{"formula": "single Mo adatom on the Co_0.75Au_0.25 top layer of Co(0001)", "xc": "RPBE", "remark": "not checked against measurements; functionals disagree on its spin; the added element's arrangement is assumed", "lowest-barrier direction's hop activation energy [eV]": 0.934, "Ea for exchange with a surface atom [eV]": 1.105}
{"formula": "In-Ga-Zn oxide (amorphous, 2:2:1 metal atomic ratio)", "case": "O atom (bonded to 2 In and 1 Zn; 3.73 Å from the defect) at interstitial H (charge -1; as a hydroxyl; nearest metals Ga at 2.3 Å, Ga at 2.8 Å, In at 2.9 Å, Zn at 2.9 Å and In at 3.3 Å)", "xc": "HSE06 on r2SCAN geometries", "remark": "such values missed their lab check; a learned potential made the glass; metals trap two of the electrons, and in HSE06 such forms are almost never as stable as charge +1; includes a lasting rearrangement of the glass", "oxygen-17 quadrupolar coupling C_Q [MHz]": 5.50}
{"formula": "one Ru atom on suspended single-layer 1T-HfSe2 with a closest-spaced pair of V_Se, one per face", "xc": "RPBE on r2SCAN+rVV10 geometries", "remark": "not checked against measurements; the empty opening is metastable; leaving the opening costs more", "penetration barrier through the sheet from the landing site [eV]": 1.24}
{"formula": "TiN(100) (clean surface)", "case": "reaction [C2H3O2]* + TiCl4 → Cl* + [C2H3O2]TiCl3* at a full inhibitor layer of acetic acid (bound by AcOH → C2H3O2* + ½ H2; 5.6 per nm²), A = 1.78 nm², P = 10 Pa", "xc": "transition-state theory on r2SCAN+rVV10", "remark": "not checked against measurements; an unconfirmed saddle; with estimated vibrations", "lg(k_rev/s⁻¹), T = 250 °C": 11.4}
{"formula": "gaseous AlMe2(SMe)", "case": "name: (methanethiolato)dimethylaluminium", "xc": "ωB97M-V without VV10//ωB97X-D3(BJ)", "remark": "not checked against measurements", "mean static electronic polarisability [Å3]": 13.0}
{"formula": "t-HfO2 (P42/nmc)", "case": "+2% biaxial strain relative to the polar phase's (101) plane, lowest-energy orientation for this phase", "xc": "r2SCAN+rVV10", "remark": "the tetragonal cell is distorted, and is tetragonal only on average", "volume per cation [Å3]": 33.37, "average biaxial film stress σf (compressive negative) [GPa]": 1.0}
{"formula": "amorphous In-Ga-Zn oxide (In:Ga:Zn = 5:1:3)", "case": "O atom (neighbours Zn at 1.92 Å (which has 4 O), In at 2.04 Å (6 O), In at 2.06 Å (6 O)), defect-free, quenched sample 4, 1 eV broadening, energy scale calibrated to ZnO's measured peak", "xc": "LAK with a full core hole on r2SCAN geometries", "remark": "such values missed their lab check; a learned potential made the glass", "leading-edge position of the O K-edge XAS at σ_abs = 0.25 Mb [eV]": 531.40, "O K-edge XAS intensity-weighted average energy (IWAE, 528–548 eV) [eV]": 538.46, "X-ray absorption peak energy Ep (O K edge, 1st of 4 peaks) [eV]": 533.1, "O K-edge absorption peak energy (2nd of 4 peaks) [eV]": 535.8, "position of the 3rd of 4 oxygen K-edge X-ray absorption peaks [eV]": 537.3, "O K-edge XANES peak energy (peak 4 of 4) [eV]": 547.2}
{"formula": "HF2⁻ attack on a Si(GeH3)2F-GeH3 cluster representing SiGe with Si–Ge bond rupture in aqueous medium", "case": "associative pathway, 3 additional explicit waters, etchant concentration 1 mol/L", "xc": "PBE0-D3(BJ)/SMD//B3LYP-D4", "remark": "this method missed its lab check; rough, as its top isn't a saddle; ωB97M-V's barriers for Ge and SiGe are far above those from measured etch rates", "effective activation Gibbs energy at 25 °C (maximum rise above the lowest preceding minimum, reactants included) [kJ/mol]": 75.5, "log10 of the reaction rate per bond in 1/s from the Eyring equation at 25 °C with 1 M etchant": -0.4}
{"formula": "gas-phase dissociation CH2C≡CH → CHCCH + H", "case": "parent molecule: propargyl radical", "xc": "ωB97M-V//ωB97X-D3(BJ)", "remark": "not checked against measurements", "bond strength (BDE, 0 K) [eV]": 4.07}
{"formula": "the gas-phase reaction AlCl2(NEt2) → AlCl2(NHEt) + C2H4", "xc": "r2SCAN-D4//PBE0-D3(BJ)", "remark": "not checked against measurements", "reaction enthalpy ΔHr at T = 298 K [kJ/mol]": 75.9}
{"formula": "silicon (001)-2x1 passivated with chlorine except at the sites involved", "case": "reaction BCl3(g) → BCl2* + Cl* (dissociative adsorption) at the two atoms of one dimer (bare Si and bare Si), slab area 2.36 nm² per cell", "xc": "r2SCAN+rVV10", "remark": "so low a frequency is only rough", "TS imaginary frequency (lower bound) [cm⁻¹]": 123}
{"formula": "a-InGaZnO4 model prepared by cooling at 3 K/ps", "case": "O atom (bonded to 1 In, 1 Ga and 1 Zn; 3.11 Å from the defect) at interstitial H (charge -1; as H on metal; nearest metals Zn at 1.6 Å, Zn at 1.7 Å, Ga at 2.7 Å, In at 2.9 Å and In at 3.3 Å)", "xc": "r²SCAN", "remark": "not checked against measurements; a learned potential made the glass; usually not the lowest form at this charge; without the cell's charged background, about 0.2 eV higher per unit of positive charge; with the core hole its sign may differ", "initial-state O 1s core-level binding energy shift relative to the O average in the defect-free film [eV]": -0.67, "ΔEB(O 1s, initial state) with respect to the same site in the defect-free cell [eV]": -0.14}
{"formula": "gas-phase electron-impact dissociative ionization e + Si2Br6 → SiBr3⁺ + SiBr3 + 2e", "case": "parent molecule: hexabromodisilane", "xc": "PBE0-D3(BJ)//ωB97X-D3(BJ)", "remark": "not checked against measurements", "minimum energy thermochemically required for the reaction at 0 K [eV]": 10.72}
{"formula": "decomposition of Ir(CH2CCH2)* to Ir* + CH2CCH2* over silicon-terminated IrSi(011) (indexed with b < a < c)", "xc": "optB88-vdW//rev-vdW-DF2", "remark": "this method puts whole depositions too far uphill", "ΔEr (each adsorbed species calculated separately) [eV]": 0.61}
{"formula": "β-Si3N4", "sg": "P6_3/m", "case": "Al_Si–C_Si, charge 0, spin 1/2, about C1 symmetry, nucleus: N with 2 Si at 1.71 Å and 1 Al at 1.84 Å, 2.71 Å from the atom with the most spin", "xc": "HSE", "¹⁴N isotropic hyperfine coupling constant [MHz]": 11.9, "¹⁴N dipolar HFCC A_dip (A∥ = A_iso + 2A_dip) [MHz]": 6.85, "¹⁴N quadrupole coupling constant e²qQ/h [MHz]": 0.97, "quadrupole asymmetry parameter": 0.84, "atomic spin population (Voronoi partitioning) [electrons]": 0.123, "net s-electron spin within the atom's projector augmented-wave sphere [electrons]": 0.006}
{"formula": "GaN", "case": "Pt_Ga, charge 0, spin 3/2, about C3v symmetry, nucleus: Ga with 4 N at 1.94 to 1.95 Å, 6.38 Å from the atom with the most spin, mean of 6 alike", "xc": "PBEsol on HSE06 geometries", "⁶⁹Ga quadrupolar coupling constant CQ [MHz]": 2.52, "atomic spin population (Voronoi partitioning) [electrons]": 0.002}
{"formula": "the gas-phase addition WOF4 + SiH4 → W(SiH3)(OH)F4", "xc": "transition-state theory with Eckart tunneling on CCSD(T)//ωB97X-D3(BJ)", "remark": "not checked against measurements; may be far slower at low pressure; its basis overbinds saddles with such heavy atoms, so the barrier is probably too low", "log10 rate constant (cm3 molecule-1 s-1, 100 °C, high-P limit)": -43.0, "log10 rate constant (cm3 molecule-1 s-1, 200 °C, high-P limit)": -36.7, "log10 rate constant (cm3 molecule-1 s-1, 300 °C, high-P limit)": -32.5, "log10 rate constant (cm3 molecule-1 s-1, 400 °C, high-P limit)": -29.5}
{"formula": "reaction Co(acac)3* + H* → Co(acac)2* + Hacac* on Al/Co-terminated CoAl(110)", "case": "Hacac: acetylacetone (enol), acac: acetylacetonate", "xc": "RPBE//rev-vdW-DF2", "remark": "a lower minimum lies just before the saddle; DFT didn't follow the whole path", "ETS − EIS, with the reactants adsorbed separately as the initial state [eV]": 1.33}
{"formula": "amorphous SiO2 slab bearing 4.1 OH per square nanometer of surface", "case": "band of the rock of CH3 bonded to N (the 2nd highest in wavenumber of 3 such; 3 modes per cell) at the reacting site before the step O-H* + O-Hf(C5H5)(NMe2)2* → (O)2Hf(C5H5)(NMe2)* + HNMe2 (earlier: HfCp(NMe2)3 binds at O-H and loses NMe2 as HNMe2), supercell cross-section 1.5 nm²", "xc": "rev-vdW-DF2", "remark": "such values missed their lab check in r2SCAN+rVV10; one small patch, and a learned potential made the glass", "intensity-weighted centroid of the harmonic frequencies [cm⁻¹]": 1132}
{"formula": "the reaction CH2C(O)CHC(CH2)O* → CH2C(O)CHC(CH)O* + H* on Rh(211)", "xc": "r2SCAN+rVV10//rev-vdW-DF2", "remark": "the same calculation in rev-vdW-DF2 missed its lab check; the slab's lower magnetic state isn't used", "reaction barrier measured from the adsorbed reactant [eV]": 0.55}
{"formula": "(benzene)(1,3-cyclohexadiene)ruthenium adsorbed on bare RuAl(110)", "case": "associative (non-dissociative) adsorption at 1.00 nm⁻²", "xc": "r2SCAN+rVV10", "remark": "partly dissociated, with a bond stretched by over 18%; at best metastable, as a reacted form is lower in r2SCAN+rVV10", "d_min(C_ads-Ru_surf) [Å]": 2.22, "d_min(C_ads-Al_surf) [Å]": 2.31, "d_min(Ru_ads-Al_surf) [Å]": 2.36, "d_min(H_ads-Ru_surf) [Å]": 1.82, "largest Ru-C bond length change upon adsorption [Å]": 1.662, "largest C-H bond length change upon adsorption [Å]": 0.102}
{"formula": "F⁻-assisted hydrolysis of the Si–N bond in the silicon nitride cluster model Si(NHSiH3)2F-NHSiH3 in aqueous solution", "case": "associative pathway, 3 additional explicit waters, etchant concentration 1 mol/L", "xc": "r2SCAN-D4/SMD//B3LYP-D4", "remark": "this method missed its lab check", "G(reactant complex) − G(separated reactants) at 25 °C [kJ/mol]": 18.3, "Gibbs free energy of the first transition state (Si-O bond formation and H transfer) relative to the separated reactants at 25 °C [kJ/mol]": 55.6, "free energy of intermediate 1 (adduct) at 25 °C with respect to the separated reactants [kJ/mol]": 32.4, "free energy of the second transition state (2 hydrogen transfers) with respect to the isolated reactants at 25 °C [kJ/mol]": 41.2, "G_rel of intermediate 2 (adduct, 25 °C, reference: reactants at infinite separation) [kJ/mol]": 11.4, "relative free energy of the product complex (PC) at 25 °C, with the sum of the isolated reactants set to zero [kJ/mol]": -16.8}
{"formula": "amorphous Ta2O5 surface bearing 4.7 OH groups per nm²", "case": "full inhibitor layer of bis(dimethylamino)dimethylsilane (bound by SiMe2(NMe2)2 + H* → SiC4H12N* + C2H7N), inhibitor coverage 3.1 nm⁻² (molecules), 1.27 nm² cell", "xc": "ωB97M-V//r2SCAN+rVV10", "remark": "r2SCAN+rVV10 missed its lab check on layers' densities and losses; one patch of a glass that a learned potential made; the slab has a lower form", "total reaction energy of the layer divided by its number of molecules [eV]": -1.32, "reaction energy for re-adsorption of the most weakly bound molecule [eV]": -1.07}
{"formula": "short-circuited metal-insulator-metal stack (metal: Pt(111), insulator: wurtzite Al0.67Sc0.33N(0001))", "case": "8 cation planes thick, ordered alloy with zigzag chains of the rarer cation, fcc Pt strained to fit the film, abrupt single-domain model, with 1/3 N removed for each outermost cation at its top interface, polarized away from the top interface, planes counted from the interface that the polarization points away from", "xc": "r2SCAN+rVV10", "remark": "not checked against measurements", "mean Bader charge per cation in cation plane 7 [e]": 2.23, "mean Bader charge per cation in cation plane 8 [e]": 2.18}
{"formula": "reaction CH* → C* + H* on Si-terminated tetragonal MoSi2(112)", "xc": "RPBE//rev-vdW-DF2", "remark": "not checked against measurements; the surface itself rearranges", "ΔEr (each adsorbed species calculated separately) [eV]": 0.94}
{"formula": "gas-phase ligand exchange WH2Cp2 + Al(CH3)3 → WH(CH3)Cp2 + AlH(CH3)2", "xc": "ωB97X-D3(BJ)", "entropy of reaction at 298 K and 1 bar [J/(mol K)]": -0.5, "vibrational zero-point term in ΔrH [kJ/mol]": 1.3}
{"formula": "N_O in amorphous In-Ga oxide (In:Ga = 1:5)", "case": "O site, first coordination shell in the undefected structure: 3 Ga at 1.85, 1.90, 1.91 Å", "xc": "r²SCAN", "remark": "a learned potential made the glass; not checked against measurements, and a related check on crystals missed; one site in one model", "energy of the oxygen vacancy filling reaction with half a molecule of N2 (defect charge 0 unfilled and -1 filled, Fermi level at the conduction band minimum, negative if favoured) [eV]": -1.69, "energy of the oxygen vacancy filling reaction with half a molecule of N2 (defect charge +2 unfilled and -1 filled, Fermi level at the conduction band minimum, negative if favoured) [eV]": -1.75}
{"formula": "the gas-phase dissociative ionization e⁻ + SiH2MeCl → SiH2Cl⁺ + CH3 + 2 e⁻", "xc": "B2GP-PLYP-D3(BJ)//ωB97X-D3(BJ)", "remark": "not checked against measurements", "minimum energy thermochemically required for the reaction at 0 K [eV]": 11.62}
{"formula": "gaseous TiO(OH)2⁺", "case": "doublet, cation of: dihydroxooxotitanium", "xc": "ωB97X-D3(BJ)", "center-to-ligand d_min(Ti–O) [Å]": 1.720, "longest centre–ligand distance r_max(Ti–O) [Å]": 1.781, "smallest O–Ti–O bond angle [deg]": 109, "maximum O–Ti–O valence angle [deg]": 123}
{"formula": "reaction Mo(N(CH3)2)4* → Mo(CH3NCH2)(N(CH3)2)3* + H* on Mo/N-terminated β-Mo2N(001)", "xc": "optB88-vdW//rev-vdW-DF2", "remark": "this method puts whole depositions too far uphill", "ΔEr (each adsorbed species calculated separately) [eV]": -0.44}
{"formula": "In-Ga-Zn oxide (amorphous, 1:1:2 metal atomic ratio)", "case": "O atom (neighbours Ga at 1.95 Å (which has 4 O), Zn at 2.05 Å (4 O), Ga at 2.14 Å (3 O), Ga at 2.19 Å (5 O); 2.92 Å from the defect) at an O vacancy (charge 0; the missing O was bonded to 2 Ga and 1 Zn; nearest metals Ga at 1.5 Å, Ga at 1.8 Å, Ga at 3.2 Å, Zn at 3.3 Å and Zn at 3.4 Å)", "xc": "LAK ΔSCF on r2SCAN geometries", "remark": "not checked against measurements; a learned potential made the glass; includes a lasting rearrangement of the glass", "O 1s core-level binding energy shift relative to the O average in the defect-free film [eV]": 0.78}
{"formula": "hexagonal SiC", "sg": "P6_3mc", "case": "shear displacement of 1/3[-1100] across the (0001) slip plane, 4H polytype, glide set, n = 10×10²⁰ cm⁻³ (free electrons)", "xc": "LDA on r2SCAN geometries", "remark": "not checked against measurements", "γus (normal relaxation only) [mJ/m²]": 3031, "generalised stacking fault energy at complete slip, with relaxation restricted to the normal direction [mJ/m²]": -32.8}